Formula	Functional	Remark	Ead at the lower side of the step edge (isolated-atom reference, negative = stable) [eV]
individual Co adatom at the Ag(111) B-step with triangular microfacets	r2SCAN+rVV10	this method missed its lab check on metal adatoms	-3.328